crystal & space group & case & method & remark & axial ⁶¹Ni hyperfine coupling b (A∥ = a + 2b) [MHz] \\
\hline
cubic Y2O3 & Ia-3 & Ni atom occupying an Y lattice site (Ni_Y), charge 0, spin 1/2, on the Y site with 6 O at a mean 2.28 Å, about Ci symmetry, nucleus: Ni with 4 O at 2.00 Å, part of the defect and with the most spin & PBEsol on HSE06 geometries & transition-metal guests' couplings missed their lab check; the orbital term is left out, and may be large & -62.9 \\